Simulation summary

4H-zinc sulphide, substitutional Cr on the Zn site (Cr(Zn)) (site 1 of 2), 1 in 16
functional: hybrid DFT (HSE06)
calculated gap between filled and empty levels: 1.756 eV
net spin moment of the cell: 4 μB
largest spin moment on one atom: 3.576 μB